{"compound": "O vacancy near the interface of SiO2 on the polar faces of Al0.25Ga0.75N", "system": "1.1 Å into the amorphous SiO2 from interface 2, the N face, (000-1), of Al0.25Ga0.75N against SiO2, total charge 0, reaction: Si-Si + a free H atom → Si• + H-Si, or a bridge of H", "method": "r²SCAN + harmonic transition-state theory", "remark": "one path at one site in one model; only H's modes are counted, with one too many at the saddle; no tunnelling; not checked against measurements", "kinetic isotope effect on the forward rate, hydrogen over deuterium (at 125 °C)": 0.7, "kinetic isotope effect on the forward rate, hydrogen over deuterium (at 400 °C)": 0.9, "kinetic isotope effect on the reverse rate, hydrogen over deuterium (at 125 °C)": 2.1, "kinetic isotope effect on the reverse rate, hydrogen over deuterium (at 400 °C)": 1.4}
{"compound": "SiO2 on Si0.75Ge0.25(001) coherently strained to Si", "system": "Si dangling bond (backed by two Si and one Ge, a model of the Pb1 centre) near the interface, 1.0 Å into the Si0.75Ge0.25 from interface 1, total charge 0, reaction: Si-H → bare Si + H on a nearby anion", "method": "r²SCAN + harmonic transition-state theory", "remark": "one path at one site in one model; only H's modes are counted, with one too many at the saddle; no tunnelling; the same calculation in HSE06 missed its lab check", "kinetic isotope effect on the forward rate, hydrogen over deuterium (at 125 °C)": 0.6, "kinetic isotope effect on the forward rate, hydrogen over deuterium (at 400 °C)": 0.8, "kinetic isotope effect on the reverse rate, hydrogen over deuterium (at 125 °C)": 1.1, "kinetic isotope effect on the reverse rate, hydrogen over deuterium (at 400 °C)": 1.0}
{"compound": "near-interface oxygen vacancy in the a-Al2O3/SnO(001) stack", "system": "1.7 Å into the amorphous Al2O3 from interface 1, total charge +1, reaction: H in the O vacancy → the vacancy + H on a nearby anion", "method": "r²SCAN+rVV10 + harmonic transition-state theory", "remark": "one path at one site in one model; only H's modes are counted; no tunnelling; not checked against measurements", "kinetic isotope effect on the forward rate, hydrogen over deuterium (at 125 °C)": 1.8, "kinetic isotope effect on the forward rate, hydrogen over deuterium (at 400 °C)": 1.6}
{"compound": "O dangling bond (backed by one Al and one H) near the interface of amorphous Al2O3 on monolayer WSe2", "system": "0.9 Å into the amorphous Al2O3 from interface 2, total charge 0, reaction: O-H + H′2 → O-H′ + HH′", "method": "r²SCAN+rVV10 + harmonic transition-state theory", "remark": "one path at one site in one model; an end point may not be fully relaxed; only H's modes are counted; no tunnelling; not checked against measurements", "kinetic isotope effect on the forward rate, hydrogen over deuterium (at 125 °C)": 4.1, "kinetic isotope effect on the forward rate, hydrogen over deuterium (at 400 °C)": 3.0, "kinetic isotope effect on the reverse rate, hydrogen over deuterium (at 125 °C)": 4.1, "kinetic isotope effect on the reverse rate, hydrogen over deuterium (at 400 °C)": 3.0}
{"compound": "a C dangling bond (backed by three Si) near the interface of SiO2 on the polar faces of 4H-SiC", "system": "0.8 Å into the 4H-SiC from interface 2, the C face, (000-1), of 4H-SiC against SiO2, total charge +1, reaction: among the atoms of C-H + H on an anion, a step that breaks O-H and forms C-H", "method": "r²SCAN + harmonic transition-state theory", "remark": "one path at one site in one model; a more direct path may be much lower; the reactants have a lower arrangement; only H's modes are counted; no tunnelling; the same calculation in HSE06 missed its lab check", "kinetic isotope effect on the forward rate, hydrogen over deuterium (at 125 °C)": 4.2, "kinetic isotope effect on the forward rate, hydrogen over deuterium (at 400 °C)": 2.5}
{"compound": "Si_2O≡Si dangling bond near the Si(001)/HfSiO4 interface", "system": "0.7 Å into the Si from interface 1, the upper (001) face of Si against HfSiO4, total charge +1, reaction: Si-H + H on an anion → bare Si + H2", "method": "r²SCAN + harmonic transition-state theory", "remark": "one path at one site in one model; the reactants have a lower arrangement; only H's modes are counted, with one too many at the saddle; no tunnelling; the same calculation in HSE06 missed its lab check", "kinetic isotope effect on the forward rate, hydrogen over deuterium (at 125 °C)": 1.8, "kinetic isotope effect on the forward rate, hydrogen over deuterium (at 400 °C)": 1.3}